Relaxed structures from a DFT study of a free-standing (0001) film of 6 cation layers cut from wurtzite (P63mc) ZnO; 2×2 cell, with 4 × (OH⁻ added on the positive face and H⁺ added on the negative face) per 36 Å² cell

They can include metastable forms, forms that only their symmetry keeps from distorting, and reference structures, such as a clean host or a free molecule. Many lattices were held, and may come from another functional. Learned potentials proposed many of the starting structures, and made any amorphous part.

A film (8 H, 28 O and 24 Zn atoms), relaxed in r2SCAN+rVV10:
60
Lattice="6.4613 0 0 3.2307 5.5957 0 0 0 32.6" pbc="T T F"
H 3.415 3.189 6.993
O 3.388 3.563 7.876
H 3.385 2.792 8.545
H 4.625 4.452 8.957
H 8.59 4.455 8.954
O 6.608 1.873 9.684
O 3.378 2.022 9.911
O 4.924 4.656 9.867
O 8.293 4.656 9.865
Zn 1.748 1.05 10.279
Zn 5.007 1.05 10.28
Zn 6.608 3.651 10.308
Zn 3.378 3.693 10.946
O 1.765 0.911 12.293
O 4.989 0.911 12.294
O 6.609 3.766 12.289
Zn 3.376 1.882 12.869
Zn 6.607 1.87 12.882
Zn 4.897 4.618 12.872
Zn 8.324 4.617 12.871
O 3.375 1.874 14.827
O 4.975 4.65 14.828
O 8.237 4.65 14.827
O 6.606 1.865 14.852
Zn 1.759 0.927 15.466
Zn 4.99 0.927 15.466
Zn 3.375 3.722 15.515
Zn 6.606 3.733 15.465
O 1.761 0.926 17.432
O 4.987 0.926 17.431
O 6.605 3.73 17.431
O 3.374 3.725 17.463
Zn 3.374 1.853 18.096
Zn 6.604 1.862 18.079
Zn 4.995 4.661 18.097
Zn 8.214 4.662 18.097
O 3.373 1.858 20.048
O 6.603 1.86 20.036
O 4.989 4.658 20.049
O 8.217 4.658 20.049
Zn 1.754 0.929 20.743
Zn 4.99 0.929 20.744
Zn 3.372 3.725 20.742
Zn 6.603 3.723 20.744
O 1.76 0.925 22.646
O 4.994 0.925 22.646
O 3.377 3.722 22.645
O 6.608 3.72 22.646
Zn 3.378 1.856 23.575
Zn 6.608 1.856 23.578
Zn 4.993 4.653 23.574
Zn 8.224 4.653 23.574
O 1.763 2.787 24.645
O 4.994 2.787 24.645
O 3.379 5.585 24.645
O 6.61 5.585 24.642
H 1.765 2.787 25.607
H 4.995 2.787 25.607
H 3.379 5.582 25.606
H 6.611 5.583 25.603

A film (8 H, 28 O and 24 Zn atoms), relaxed in r2SCAN+rVV10:
60
Lattice="6.4613 0 0 3.2307 5.5957 0 0 0 32.8" pbc="T T F"
H 6.48 0.309 7.015
O 6.474 0.023 7.931
H 6.473 0.857 8.5
H 4.503 4.661 9.092
H 8.441 4.66 9.092
O 6.472 1.818 9.809
O 4.808 4.671 10.018
O 8.136 4.671 10.018
O 3.241 2.037 10.147
Zn 6.472 3.625 10.426
Zn 1.65 1.061 10.507
Zn 4.833 1.062 10.506
Zn 3.24 3.716 11.063
O 6.469 3.751 12.409
O 1.617 0.91 12.496
O 4.861 0.91 12.495
Zn 3.239 1.891 13.042
Zn 4.751 4.602 13.035
Zn 8.186 4.603 13.035
Zn 6.469 1.88 13.088
O 3.236 1.871 14.998
O 6.467 1.864 15.043
O 4.84 4.641 14.989
O 8.093 4.641 14.989
Zn 1.624 0.917 15.641
Zn 4.847 0.917 15.641
Zn 3.235 3.72 15.688
Zn 6.466 3.734 15.655
O 1.623 0.922 17.603
O 4.847 0.922 17.603
O 3.235 3.724 17.633
O 6.465 3.73 17.613
Zn 3.235 1.852 18.272
Zn 6.466 1.858 18.254
Zn 4.853 4.66 18.278
Zn 8.077 4.661 18.279
O 3.234 1.856 20.223
O 6.465 1.857 20.21
O 4.85 4.656 20.227
O 8.08 4.656 20.227
Zn 1.616 0.927 20.923
Zn 4.852 0.927 20.923
Zn 3.234 3.722 20.924
Zn 6.464 3.719 20.923
O 1.618 0.924 22.824
O 4.852 0.924 22.825
O 3.235 3.72 22.826
O 6.466 3.718 22.824
Zn 3.235 1.855 23.754
Zn 6.466 1.855 23.757
Zn 4.85 4.652 23.753
Zn 8.082 4.652 23.753
O 1.62 2.786 24.822
O 4.851 2.786 24.823
O 3.235 5.584 24.823
O 6.466 5.584 24.819
H 1.62 2.787 25.784
H 4.85 2.787 25.784
H 3.236 5.584 25.785
H 6.466 5.584 25.78

A film (8 H, 28 O and 24 Zn atoms), relaxed in r2SCAN+rVV10:
60
Lattice="6.4613 0 0 3.2307 5.5957 0 0 0 32.8" pbc="T T F"
H 2.103 2.51 6.994
O 1.749 2.714 7.862
H 2.407 2.336 8.539
H 6.697 2.003 8.965
H 8.071 4.384 8.965
O 3.158 1.903 9.872
O 6.494 1.892 9.911
O 8.067 4.616 9.91
Zn 4.759 0.98 10.403
Zn 1.699 0.697 10.494
Zn 3.473 3.771 10.493
Zn 6.147 3.908 10.503
O 1.61 0.915 12.45
O 4.849 0.927 12.367
O 3.24 3.738 12.45
O 6.447 3.735 12.434
Zn 3.232 1.861 13.054
Zn 6.457 1.861 13.055
Zn 4.841 4.663 13.144
Zn 8.075 4.663 13.055
O 3.232 1.86 15.021
O 6.457 1.862 15.021
O 8.074 4.661 15.021
O 4.845 4.659 15.084
Zn 1.614 0.942 15.686
Zn 4.844 0.929 15.679
Zn 3.218 3.72 15.687
Zn 6.47 3.721 15.689
O 1.614 0.932 17.645
O 4.845 0.928 17.638
O 3.227 3.724 17.645
O 6.464 3.724 17.647
Zn 3.231 1.86 18.298
Zn 6.459 1.86 18.298
Zn 4.845 4.659 18.29
Zn 8.076 4.661 18.298
O 3.231 1.857 20.249
O 6.46 1.857 20.249
O 4.846 4.656 20.244
O 8.076 4.656 20.249
Zn 1.615 0.924 20.945
Zn 4.846 0.926 20.948
Zn 3.232 3.724 20.945
Zn 6.46 3.724 20.945
O 1.612 0.918 22.847
O 4.843 0.919 22.849
O 3.228 3.717 22.847
O 6.458 3.717 22.847
Zn 3.227 1.85 23.776
Zn 6.458 1.85 23.775
Zn 4.843 4.648 23.776
Zn 8.073 4.648 23.775
O 1.612 2.78 24.843
O 4.843 2.781 24.844
O 3.228 5.578 24.844
O 6.457 5.578 24.844
H 1.61 2.779 25.804
H 4.841 2.78 25.806
H 3.227 5.576 25.806
H 6.456 5.576 25.806

A film (8 H, 28 O and 24 Zn atoms), relaxed in r2SCAN+rVV10:
60
Lattice="6.4613 0 0 3.2307 5.5957 0 0 0 32.9" pbc="T T F"
H 3.806 4.024 6.99
O 3.48 3.854 7.876
H 4.156 4.249 8.516
H 3.269 2.055 9.033
H 8.262 4.59 9.032
O 4.852 4.658 9.944
O 3.246 1.848 9.982
O 8.076 4.673 9.982
Zn 1.407 0.945 10.502
Zn 5.169 1.112 10.527
Zn 6.375 3.531 10.502
Zn 3.304 3.766 10.698
O 1.623 0.94 12.483
O 4.867 0.939 12.474
O 6.478 3.723 12.484
O 3.234 3.727 12.604
Zn 3.243 1.828 13.164
Zn 6.482 1.87 13.182
Zn 4.888 4.68 13.16
Zn 8.056 4.683 13.164
O 3.241 1.857 15.124
O 6.471 1.867 15.133
O 4.861 4.668 15.122
O 8.078 4.67 15.124
Zn 1.625 0.932 15.787
Zn 4.855 0.934 15.791
Zn 3.239 3.732 15.757
Zn 6.469 3.734 15.787
O 1.624 0.934 17.743
O 4.856 0.934 17.746
O 3.239 3.731 17.723
O 6.47 3.731 17.743
Zn 3.239 1.87 18.396
Zn 6.471 1.866 18.403
Zn 4.851 4.662 18.396
Zn 8.089 4.661 18.396
O 3.242 1.869 20.347
O 4.857 4.665 20.347
O 8.089 4.665 20.347
O 6.473 1.867 20.353
Zn 1.628 0.934 21.049
Zn 4.856 0.934 21.048
Zn 6.472 3.734 21.049
Zn 3.242 3.733 21.05
O 1.633 0.934 22.95
O 4.862 0.934 22.95
O 3.247 3.732 22.951
O 6.478 3.733 22.95
Zn 3.248 1.866 23.879
Zn 6.479 1.866 23.878
Zn 4.864 4.664 23.879
Zn 8.094 4.664 23.879
O 0.018 0 24.947
O 3.249 0 24.949
O 1.633 2.798 24.948
O 4.864 2.797 24.948
H 0.018 0 25.909
H 3.25 0 25.91
H 1.633 2.797 25.909
H 4.865 2.796 25.909

A film (8 H, 28 O and 24 Zn atoms), relaxed in r2SCAN+rVV10:
60
Lattice="6.4613 0 0 3.2307 5.5957 0 0 0 32.8" pbc="T T F"
H 6.945 5.324 6.98
O 6.589 5.522 7.848
H 7.246 5.141 8.524
H 3.221 1.59 8.957
H 5.076 4.805 8.956
O 3.218 1.822 9.903
O 4.875 4.692 9.902
O 8 4.704 9.861
Zn 3.138 3.781 10.395
Zn 5.084 0.975 10.486
Zn 1.299 1.113 10.498
Zn 6.541 3.499 10.485
O 1.601 0.938 12.429
O 4.854 0.941 12.444
O 3.232 3.726 12.36
O 6.455 3.714 12.443
Zn 8.077 4.66 13.05
Zn 3.229 1.867 13.051
Zn 6.455 1.865 13.139
Zn 4.841 4.659 13.051
O 3.226 1.868 15.019
O 4.839 4.663 15.018
O 8.076 4.661 15.018
O 6.458 1.865 15.081
Zn 1.622 0.927 15.688
Zn 4.831 0.926 15.686
Zn 3.227 3.731 15.681
Zn 6.458 3.744 15.686
O 1.616 0.932 17.649
O 4.839 0.932 17.647
O 3.228 3.732 17.643
O 6.458 3.736 17.647
Zn 3.228 1.868 18.307
Zn 6.458 1.867 18.293
Zn 4.842 4.663 18.308
Zn 8.075 4.664 18.307
O 6.459 1.865 20.25
O 3.228 1.866 20.259
O 4.842 4.663 20.259
O 8.075 4.663 20.259
Zn 1.611 0.934 20.956
Zn 4.845 0.934 20.956
Zn 3.228 3.731 20.961
Zn 6.459 3.729 20.957
O 1.612 0.931 22.859
O 4.844 0.931 22.859
O 3.228 3.728 22.862
O 6.459 3.728 22.859
Zn 3.228 1.861 23.789
Zn 6.458 1.861 23.79
Zn 4.843 4.659 23.788
Zn 8.074 4.659 23.789
O 1.611 2.789 24.858
O 4.842 2.789 24.858
O 3.227 5.588 24.859
O 6.458 5.588 24.856
H 1.61 2.787 25.82
H 4.841 2.787 25.82
H 3.226 5.587 25.82
H 6.457 5.587 25.818
